First-principles data

Q: What does r²SCAN give for K₃Na₂CuF₉ (space group P2₁/m)?
A: The volume is 14.3 Å³/atom.

Task: estimate the r²SCAN+rVV10 result for HgH₄TeO₆ (space group Pna2₁).
Answer: volume 10.6 Å³/atom